Calculated properties

Calculations on an O vacancy complexed with NH near the o-HfO2(100)/a-SiO2 heterointerface (in o-HfO2, 0.3 Å away from interface 1) with HSE06 hybrid DFT (remark: one site in one model; the passivant doesn't stay bonded at the defect; includes a wider rearrangement of the stack; its depth differs with its charge; this method missed its lab check) yield an E(+4/+3) − E_v, orthorhombic HfO2 of 1.09 eV and an E(+3/0) − E_v, orthorhombic HfO2 of 1.75 eV.